Calculated properties

formula  case  method  remark  result
amorphous InGaZnO$_4$  O atom (bonded to 2 In, 1 Ga and 1 Zn at 1.96 to 2.23 Å), defect-free, quenched sample 2  LAK on r2SCAN geometries  such values missed their lab check; a learned potential made the glass  oxygen-17 quadrupolar coupling C_Q 2.08 MHz
amorphous phase of In-Ga-Zn-O with 1:3:2 cation stoichiometry  O atom (bonded to 1 Ga and 3 Zn; 3.56 Å from the defect) at an O vacancy (charge +2; the missing O was bonded to 2 In and 2 Zn; nearest metals In at 2.0 Å, In at 2.2 Å, Zn at 2.7 Å, Zn at 3.2 Å and Zn at 3.7 Å)  HSE06 on r2SCAN geometries  such values missed their lab check; a learned potential made the glass  oxygen-17 quadrupolar coupling C_Q 2.37 MHz
amorphous phase of In-Ga-Zn-O with 2:2:1 cation stoichiometry  O atom (bonded to 2 In and 1 Ga at 1.82 to 2.11 Å), defect-free, quenched sample 4  r²SCAN  such values missed their lab check; a learned potential made the glass  oxygen-17 quadrupolar coupling C_Q 4.45 MHz; asymmetry parameter of the nuclear quadrupole interaction 0.50
amorphous phase of In-Ga-Zn-O with 4:1:1 cation stoichiometry  O atom (bonded to 2 In and 1 Zn; to 3 In and 1 Zn without the defect; 2.65 Å from the defect) at an O vacancy (charge +2; the missing O was bonded to 3 In and 1 Zn; nearest metals In at 2.4 Å, In at 2.6 Å, Zn at 2.6 Å, In at 2.7 Å and In at 3.3 Å)  LAK on r2SCAN geometries  such values missed their lab check; a learned potential made the glass  oxygen-17 quadrupolar coupling C_Q 3.75 MHz